[optB88-vdW//r²SCAN+rVV10] Ru(0001) (clean surface), reaction Ru(tmm)(CO)3 → Ru(tmm)(CO)2* + CO* (Ru(tmm)(CO)3 = tricarbonyl(trimethylenemethane)ruthenium) at a full inhibitor layer of pyridine (bound by pyridine → pyridine*; 2.5 per nm²), 1.57 nm² supercell (remark: not checked against measurements; the inhibitors move aside, over an unknown barrier): energy change of reaction from isolated reactants to adsorbed products = -0.79 eV